Crystal; Symmetry; Case; Theory; Remark; Highest-frequency Γ mode without LO–TO splitting [cm⁻¹]
ScHfW4; F-43m; -; PET-OMAD-S (machine-learned potential); without LO-TO splitting; 269
ε1-Cu3Ge; Pmmn; +2% biaxial strain in the (010) plane; PET-OMAD-S (machine-learned potential); without LO-TO splitting; 210
ordered WS1.25Se0.75; P3m1; external pressure of 0.5 GPa; CHGNet 0.3.0+D3(BJ) (machine-learned potential); without LO-TO splitting; 428
ordered Ga0.625In0.375P; P3m1; -; MACE-MPA-0 (machine-learned potential); without LO-TO splitting; 356
Y3SnC; Pm-3m; -; PBEsol; without LO-TO splitting; 427
ScAl2Si; I4/mmm; -; SevenNet-l3i5 (machine-learned potential); without LO-TO splitting; 332
rock-salt MgSe; Fm-3m; -; r²SCAN; without LO-TO splitting; 184
Rh2In3; P-3m1; -; LDA; without LO-TO splitting; 212
LiZrIrSi; F-43m; -; vdW-DF-cx; without LO-TO splitting; 432
HgTaPd; P4/nmm; -; HSE06; without LO-TO splitting; 204
ScZrTaO6; P42nm; -; PBEsol; without LO-TO splitting; 817
Ni5Pb; R32; at the lattice parameters of Pd5Pb; MACE-MPA-0 (machine-learned potential); without LO-TO splitting; 142